{"formula": "rutile MgF₂(110) slab", "case": "thickness t = 13.1 Å", "xc": "DFT-HSE06", "average nearest-neighbor distance [Å]": 1.954, "slab thickness d between the centres of the outermost atoms [Å]": 12.50, "minimum distance between any two atoms [Å]": 1.893}
{"formula": "Zr₄O", "sg": "Pm3̄m", "case": "S dopant on an O site, 1 in every 7 substituted", "xc": "DFT-PBEsol", "density of states within about 0.4 eV of the Fermi energy [states/eV per atom]": 0.824}
{"formula": "CeRuAsO", "sg": "P4/nmm", "case": "(100) surface, 4.1 Å film", "xc": "r²SCAN+SOC", "remark": "doubtful: it includes the strain energy of another functional's geometry", "surface energy σ [J/m2]": 1.40}
{"formula": "BaFeO₆I(112̄0) slab", "sg": "P312", "case": "thickness t = 5.2 Å", "xc": "r²SCAN+rVV10", "remark": "not the ground state", "maximum site-projected spin moment [Bohr magnetons]": 2.080}
{"formula": "SrAuAs(112̄0) slab", "sg": "P6̄m2", "case": "thickness t = 4.4 Å", "xc": "DFT-HSE06", "remark": "doubtful: this k-mesh is coarse for a metal", "E_vac − E_CBM [eV]": 2.78}
{"formula": "ZrTiO₄", "sg": "Pmc2₁", "xc": "DFT-r2SCAN", "median optical transition energy E_med [eV]": 7.070}
{"formula": "Hf₃Zr₄N₇", "sg": "C2/m", "xc": "DFT-r2SCAN", "a [Å]": 5.585, "b-axis length [Å]": 3.224, "lattice constant c [Å]": 18.54}
{"formula": "Sr₂PdZn₃Ga₄", "sg": "C222", "case": "In dopant on a Zn site (5-fold site), 1 in every 9 substituted", "xc": "HSE03", "density of states within about 0.4 eV of the Fermi energy [states/eV per atom]": 0.371}
{"formula": "Ag₃BrI₂(010) slab", "sg": "Imm2", "case": "thickness t = 20.2 Å", "xc": "PET-MAD-S 1.6 (machine-learned potential)", "surface energy σ [J/m2]": 0.09}
{"formula": "YbBr2", "sg": "Pnnm", "case": "(001) surface, 10.6 Å film", "xc": "DFT-HSE06", "remark": "4f levels left out", "E_vac − E_CBM [eV]": 1.95}
{"formula": "Fe4CoGa2", "sg": "R-3m", "xc": "DFT-PBEsol", "bulk modulus [GPa]": 168}
{"formula": "pseudobrookite-type MgTi₂O₅", "case": "In dopant on a Ti site, 1 in every 12 substituted", "xc": "DFT-r2SCAN", "total spin magnetic moment of the cell [Bohr magnetons]": 1, "maximum site-projected spin moment [Bohr magnetons]": 0.573}